DFT results

r²SCAN predicts that hexagonal TiAs [P63/mmc] has a formation energy of -1.06 eV/atom.
r²SCAN+rVV10 gives hexagonal VPt2Sb3 [P63/mmc] a formation energy of -0.37 eV/atom.
r²SCAN predicts that hexagonal Ti3Cr2Ga3O [P63/mcm] has a net magnetic moment of 0.00 μB/atom.
r²SCAN+rVV10 gives orthorhombic Ir3Pt2P2 [Pmmn] a net magnetic moment of 0.00 μB/atom.